Calculated properties

r²SCAN predicts that YFe$_{10}$Si$_{2}$ (space group Immm) has a bulk modulus of 138 GPa.